Calculations on a neutral P antisite on the Ga site (PGa) (site 2 of 5) in AlGa5P6 (#156) (calculated in a cell of 36 atoms) with PBEsol+D3(BJ) yield a computed largest energy gap near the Fermi level of 0.384 eV and a computed gap between the highest occupied and lowest unoccupied levels of 0.188 eV.
With PBEsol+D3(BJ), we obtain for P substituting for Se in Mg4SeTe3 (P-4m2) (1 in 4) a ΔE_sub of 2.85 eV.
With r2SCAN, we obtain for a (110)-oriented surface of Si2N2O (#36) (slab thickness = 9.4 Å) an ionization energy of 6.90 eV.
With PBE+D3, we obtain for a free-standing 2D crystal of AlBP2 an electron affinity of 3.53 eV.
With PBE+D3(BJ), we obtain for InTe (#187) (remark: doubtful: the gap is so narrow that the bands may be inverted) a me* of 0.05 m_0. Experimentally, InTe (tetragonal, I4/mcm) has an electron mass of 0.09 m_e.
Calculations on the (11-20) surface of Cd2Zn2S3Te (P3m1) (8.1 Å film) with PBEsol yield a computed minimum direct energy gap of 1.532 eV.
Calculations on Br substituting for Se (site 1 of 3) in Ga4TeSe3 (P3m1) (under +2.4% of biaxial strain in the (0001) plane, 1 in 12) with PBE+D3(BJ) yield a unit cell dimension a of 3.949 Å, a lattice constant c of 15.75 Å, a ⟨dNN⟩ (dopant site, 3-fold coordination) of 2.766 Å and a per-atom volume change ΔV/V0 of 0.700 %.
With PBE+D3(BJ), we obtain for a free-standing 2D crystal of ZnSiCS (#160) (3-layer-thick film) an electronic density of states near the Fermi level (within about 0.2 eV) of 0.225 states/eV per atom.